At the r2SCAN+rVV10 level, MoO2(100) [P42/mnm] on a Sr3SiO5(110) [P4/ncc] substrate shows a shortest interatomic distance across the interface of 1.72 Å and an interfacial dipole shift of 3.85 eV.
According to r2SCAN+rVV10, LaTe(100) [Fm-3m] on a CaAl4O7(100) [C2/c] substrate has a shortest interatomic distance across the interface of 2.36 Å and an interfacial dipole shift of 1.43 eV.
According to r2SCAN+rVV10, In2S3(001) [I41/amd] on a Si3Ge(110) [P-4m2] [diamond structure (100)] substrate has a shortest interatomic distance across the interface of 2.16 Å and an interfacial dipole shift of 0.45 eV.
At the r2SCAN+rVV10 level, Co2MnSi(111) [Fm-3m] on a MoTe2(0001) [P63/mmc] substrate shows a shortest interatomic distance across the interface of 2.38 Å and an interfacial dipole shift of -0.12 eV.
At the r2SCAN+rVV10 level, ZnGeAs2(100) [I-42d] on a MgSiAs2(100) [I-42d] substrate, coincidence cell 3 shows a shortest interatomic distance across the interface of 2.41 Å.
According to r2SCAN+rVV10, Pm-3m LuMg(111) on C2/m ZnV2O6(10-1) has a shortest interatomic distance across the interface of 1.93 Å and an interfacial dipole shift of -2.34 eV.
At the r2SCAN+rVV10 level, Cmcm ScGe(010) on I-4m2 KGa3(112) shows a shortest interatomic distance across the interface of 2.55 Å and an interfacial dipole shift of -0.60 eV.
At the r2SCAN+rVV10 level, P213 CoSi(110) on Pnma MoO3(100) shows a shortest interatomic distance across the interface of 1.61 Å and an interfacial dipole shift of -1.34 eV.
At the r2SCAN+rVV10 level, YGe(010) [Cmcm] on a CaSO4(100) [Cmcm] substrate shows a shortest interatomic distance across the interface of 2.38 Å and an interfacial dipole shift of 0.05 eV.
At the r2SCAN+rVV10 level, SrMg(110) [Pm-3m] on a BaTiO3(100) [Amm2] substrate shows a shortest interatomic distance across the interface of 2.07 Å and an interfacial dipole shift of -1.04 eV.
According to r2SCAN+rVV10, Ti9Se2(100) [Pbam] on a BN(110) [F-43m] substrate has a shortest interatomic distance across the interface of 1.98 Å and an interfacial dipole shift of -1.40 eV.
According to r2SCAN+rVV10, Pd3Sn(110) [Pm-3m] on a Sr3GeO(100) [Pnma] substrate has a shortest interatomic distance across the interface of 2.29 Å and an interfacial dipole shift of 2.30 eV.
At the r2SCAN+rVV10 level, ZrAl3(001) [I4/mmm] on a CaZn2As2(10-11) [P-3m1] substrate shows a shortest interatomic distance across the interface of 2.44 Å and an interfacial dipole shift of 0.80 eV.
According to r2SCAN+rVV10, Pm-3m FeNi3(110) on F-43m SiC(110) has a shortest interatomic distance across the interface of 1.95 Å and an interfacial dipole shift of -1.01 eV.
According to r2SCAN+rVV10, P-4m2 AlInAs2(112) [zincblende (110)] on Fdd2 Au2O3(110) has a shortest interatomic distance across the interface of 1.73 Å and an interfacial dipole shift of -1.04 eV.
According to r2SCAN+rVV10, Ti2AlN(0001) [P63/mmc] on a Si2N2O(110) [Cmc21] substrate has a shortest interatomic distance across the interface of 2.02 Å and an interfacial dipole shift of 0.73 eV.
According to r2SCAN+rVV10, Nb2AlC(0001) [P63/mmc] on a TaON(100) [P21/c] substrate has a shortest interatomic distance across the interface of 2.14 Å and an interfacial dipole shift of -0.04 eV.
According to r2SCAN+rVV10, NiAs(10-10) [P63/mmc] on a TlBiS2(10-14) [R-3m] substrate has a shortest interatomic distance across the interface of 2.27 Å and an interfacial dipole shift of 0.67 eV.
According to r2SCAN+rVV10, PtSi(101) [Pnma] on an Ag2O3(110) [Fdd2] substrate has a shortest interatomic distance across the interface of 1.61 Å and an interfacial dipole shift of -1.37 eV.
According to r2SCAN+rVV10, ZrAl3(001) [I4/mmm] on a BAs(110) [F-43m] substrate has a shortest interatomic distance across the interface of 2.34 Å and an interfacial dipole shift of -0.59 eV.
At the r2SCAN+rVV10 level, Pm-3m ScPd3(110) on P63/mmc K3Sb(10-10) shows a shortest interatomic distance across the interface of 2.64 Å and an interfacial dipole shift of 2.81 eV.
At the r2SCAN+rVV10 level, P-6m2 TaN(10-10) on R3c LiNbO3(11-20) shows a shortest interatomic distance across the interface of 2.02 Å and an interfacial dipole shift of 0.33 eV.
According to r2SCAN+rVV10, Ni3S2(10-11) [R32] on a BaTiO3(100) [Amm2] substrate has a shortest interatomic distance across the interface of 2.03 Å and an interfacial dipole shift of 0.12 eV.
At the r2SCAN+rVV10 level, ZrN(100) [Fm-3m] on a GaP(110) [F-43m] substrate shows a shortest interatomic distance across the interface of 2.57 Å and an interfacial dipole shift of -2.90 eV.